Calculated properties

Mn4Fe2Pd2CoNi3 [I4mm]; r2SCAN-L; density of states within about 0.4 eV of the Fermi level 0.578 states/eV per atom; spin polarisation near the Fermi level -43.60 %; largest spin moment on one atom 3.766 μB